Crystal  Symmetry  Case  Theory  Remark  Result
Re  P6_3/mmc  substitutional chromium  optB86b-vdW on r2SCAN geometries  -  magnetic moment of Cr 0 μB
Zn7MgSe8  F-43m  tin at the zinc position, ordered alloy, Wyckoff position 4b, coordinated by 4 Se at an average distance of 2.47 Å  DD-RSH-CAM  -  zero phonon line (hole capture at charge +1) 1.64 eV; relaxation energy (hole capture at charge +1) 0.53 eV; mean phonon energy (hole capture at charge +1) 22 meV; lower bound on the Huang Rhys factor (hole capture at charge +1) 23.7; classical barrier to nonradiative capture (hole capture at charge +1) 0.59 eV; emission peak if radiative (hole capture at charge +1) 1.11 eV
wurtzite AlN  P63mc  B on Al's site next to Sc on Al's site, charge +1, Cs symmetry, local vibrational mode: the highest of 2, mainly a stretch of N-B  DFT-r2SCAN  -  isotope shift of the harmonic wavenumber (¹⁰B in place of ¹¹B at the defect's B) 32.0 cm-1; isotope shift of the harmonic wavenumber (¹⁵N in place of ¹⁴N at an N 1.48 Å from the defect's B) -9.0 cm-1
NbN  P-6m2  vacancy-mediated migration of iridium, substitutional on the Nb site, paired with V_Nb  PBEsol on r2SCAN geometries  not checked against measurements  solute-vacancy binding energy (positive if they attract) 1.47 eV